Simulation summary

When NiRhF6 (R-3) is calculated with DFT-PBEsol, the electronic density of states near the Fermi level (within about 0.2 eV) is 0.738 states/eV per atom and the max. atomic spin moment m$_s$ is 1.730 Bohr magnetons.
When the Fe-Co-Ni compound Fe$_3$Co$_2$Ni (C2/m) (under 9 GPa) is calculated with vdW-DF-C09, the electronic density of states near the Fermi level (within about 0.2 eV) is 1.532 states/eV per atom, the spin polarisation near the Fermi level is 24.89 % and the max. atomic spin moment m$_s$ is 2.086 Bohr magnetons.
We ran MN12-L on the W-Al compound WAl$_8$ (I4/mmm) ((001)-plane biaxial strain: +2%, cell clamped out of plane) and found that its electronic density of states near the Fermi level (within about 0.2 eV) is 0.467 states/eV per atom.
When KCaNb2O6 (Cmmm) is calculated with BEEF-vdW, the electronic density of states near the Fermi level (within about 0.2 eV) is 0.189 states/eV per atom.
When Ge4 Pt3 Si1 (Pm) is calculated with DFT (LDA), the electronic density of states near the Fermi level (within about 0.2 eV) is 0.324 states/eV per atom.
When CsCl-type RhIn is calculated with DFT (LDA), the electronic density of states near the Fermi level (within about 0.2 eV) is 0.631 states/eV per atom and the ⟨v$_F$⟩ is 3.738 10⁵ m/s.
We ran v2-sregTM on lanthanum nickel silicide (LaNi$_4$Si) (Cmmm) and found that its electronic density of states near the Fermi level (within about 0.2 eV) is 0.613 states/eV per atom.
We ran DFT-HSE06 on barium lanthanum titanium sulfide (BaLaTi$_2$S$_5$) (P4/mmm) and found that its electronic density of states near the Fermi level (within about 0.2 eV) is 0.238 states/eV per atom.